DFT results

LAK on r²SCAN geometries gives an O atom (bonded to 1 In, 1 Ga and 1 Zn; 3.69 Å from the defect) at interstitial H (charge -1; as a hydroxyl; nearest metals Zn at 2.5 Å, Ga at 2.6 Å, In at 2.7 Å, Zn at 2.8 Å and Ga at 3.0 Å) in low-density amorphous InGaZnO₄ (5.53 g/cm³) (remark: such values missed their lab check; a learned potential made the glass; the structure isn't a minimum in HSE06; metals trap two of the electrons, and in HSE06 such forms are almost never as stable as charge +1; includes a lasting rearrangement of the glass) a ¹⁷O C_Q of -3.44 MHz.